First-principles data

* Ni3PtCo4 (C2/m), -2.25% biaxial strain parallel to (100), zero out-of-plane strain: r2SCAN magnetic moment 1.21 μB per atom
* Mo2VZrN4 (P2/m), P2/m ordered phase, 67% dissimilar pairs: r2SCAN lattice constant a 4.973 Å, lattice constant b 2.902 Å, lattice constant c 5.643 Å, density 7.955 g/cm³, mean distance to the nearest neighbour 2.134 Å